Calculated properties

crystal & symmetry & case & functional & remark & calculated electronic gap between occupied and empty levels [eV] \\
\hline
BaMnPtO$_{6}$ (barium manganese platinum oxide) & P312 & neutral vacant Ba site (VBa), 54-atom cell & HISS & doubtful: the run may have ended in a false, metastable or unconverged electronic or spin state & 0.000 \\
Ge$_{2}$Si$_{4}$Sn & Imm2 & neutral vacant Si site (VSi) (site 7 of 8), 28-atom cell & hybrid DFT (HSE06) & - & 0.000 \\